a free-standing (100) film of 6 cation layers cut from polar orthorhombic (Pca21) HfO2, polar axis c, at -3% biaxial strain, bare
functional: r2SCAN+rVV10
remark: not checked against measurements; the k-mesh can miss a band edge
ionisation energy (mean of both faces): 7.97 eV
electron affinity (mean of both faces): 3.52 eV
calculated band gap (counting any surface states): 4.45 eV

t-Hf0.5Zr0.5O2 (001) slab in vacuum (P42/nmc, 4 cation layers), hkl relative to a 3.6 Å × 3.6 Å × 5.2 Å cell, alternating Hf and Zr cation planes, each surface covered with 2 H2O per 26 Å² cell
functional: one-shot HSE06 on r2SCAN+rVV10 orbitals and geometries
remark: not checked against measurements; it may have no barrier to the lower form; sensitive to the arrangement of H; only metastable; the k-mesh can miss a band edge
ionisation energy (face with the higher vacuum level): 6.51 eV
ionisation energy (face with the lower vacuum level): 5.94 eV
electron affinity (face with the higher vacuum level): 1.05 eV
electron affinity (face with the lower vacuum level): 0.48 eV
calculated band gap (counting any surface states): 5.45 eV

a free-standing (101) film of 8 cation layers cut from tetragonal (P42/nmc) ZrO2, indexed on a 3.6 × 3.6 × 5.2 Å cell, with 4 × (O replaced by 2 F) on each face per 45 Å² cell
functional: one-shot HSE06 on r2SCAN+rVV10 orbitals and geometries
remark: this method missed its lab check; it may have no barrier to the lower form; only metastable; the k-mesh can miss a band edge
ionisation energy (from the bulk band edge, face with the higher vacuum level): 9.97 eV
ionisation energy (from the bulk band edge, face with the lower vacuum level): 9.94 eV